Simulation summary

We ran r²SCAN on cubic CsO4Cl (F-43m) (ε = +1% along [110], all other strain components zero) and found that its electron band mass is 0.57 m_e.

We ran GGA-PBE on InAl3O6 (R-3) and found that its electron band mass is 0.36 m_e.

When HfSi5N8 (F-43m) is calculated with GFN1-xTB (tight binding) (remark: doubtful), the electron band mass is 4.97 m_e.

When CdMnTe2 (Cm) (-1.5% biaxial strain in the (001) plane) is calculated with GGA-PBE (remark: doubtful), the electron band mass is 0.18 m_e.

When SrCaS2 (P4/mmm) is calculated with WC (remark: doubtful), the electron band mass is 0.42 m_e.

When a 2D sheet of GaTe (strained -2% along both in-plane axes) is calculated with GGA-PBEsol, the electron band mass is 0.27 m_e.

We ran r2SCAN+D3(BJ)-ATM on SnGeSi2O8 (Pm) (-1.5% biaxial strain in the (001) plane) and found that its electron band mass is 0.39 m_e.

When MgCd2HgTe4 (Pm) is calculated with GGA-PBEsol, the electron band mass is 0.06 m_e.

We ran rev-vdW-DF2 on a 2D sheet of SnSSe (uniaxial strain of +0.75% in the sheet plane, transverse to the shortest primitive vector) and found that its electron band mass is 0.35 m_e.

We ran BLYP on InGa3P2As2 (Pmm2) ((001) plane strained biaxially by +1%) and found that its electron band mass is 0.05 m_e.

We ran GGA-PBE on Pb2ZrHfO6 (R3m) (+1.6% uniaxial strain along [0001], other dimensions held) and found that its electron band mass is 0.38 m_e.

We ran DFT-LDA on Ti4PdPt3Sn4 (P-43m) and found that its electron band mass is 1.39 m_e.

We ran r²SCAN on Cd4CCl4 (I4/mmm) and found that its electron band mass is 0.16 m_e.

We ran r²SCAN on Ba2ZnN2 (I4/mmm) (-2% biaxial strain in the (100) plane) and found that its electron band mass is 0.63 m_e.

We ran vdW-DF-C09 on MnSbS3 (R-3) (-2.4% biaxial strain parallel to (0001), zero out-of-plane strain) (remark: doubtful: the gap is so narrow that the bands may be inverted) and found that its electron band mass is 0.75 m_e.

We ran GGA-PBE on GeSi5 (Imm2) (strained +3.6% in shear between [100] and [001]) and found that its electron band mass is 0.29 m_e.